First-principles data

Ga₂AlAs₂Sb [P3m1] by r2SCAN+rVV10 -> minimum optical phonon frequency ω_min at the Γ point (imaginary modes negative) 33.81 cm-1
hafnium(IV) selenide, freestanding sheet, -0.8% in-plane biaxial strain by SevenNet-0+D3(BJ) (machine-learned potential) -> minimum optical phonon frequency ω_min at the Γ point (imaginary modes negative) 103.3 cm-1
AuZr₂ [I4/mmm] by PBE -> minimum optical phonon frequency ω_min at the Γ point (imaginary modes negative) 87.13 cm-1
tungsten(IV) sulfide, freestanding sheet by PW91 -> minimum optical phonon frequency ω_min at the Γ point (imaginary modes negative) 286.7 cm-1
LiScAlNbO₆ [Pm] by MACE-MPA-0+D3(BJ) (machine-learned potential) -> minimum optical phonon frequency ω_min at the Γ point (imaginary modes negative) 70.09 cm-1
C40 chromium disilicide, under uniaxial strain of +3% in the [0001] direction, other dimensions fixed by SevenNet-0 (machine-learned potential) -> minimum optical phonon frequency ω_min at the Γ point (imaginary modes negative) 115.0 cm-1
TiNbAl₂ [P4/mmm] by PBE -> minimum optical phonon frequency ω_min at the Γ point (imaginary modes negative) 145.8 cm-1
ordered AlSe₀.₅S₀.₅ [P6̄m2] by LDA -> minimum optical phonon frequency ω_min at the Γ point (imaginary modes negative) 23.44 cm-1